compound, symmetry, theory, root-mean-square displacement of Li along one axis at 298 K by HSE06 [Å], mean frequency of Li's vibrations by HSE06 [cm⁻¹]
monoclinic Li2 O3 Pd1, "C2/m, no. 12", harmonic phonons in HSE06 (as a correction to r2SCAN's), 0.126, 323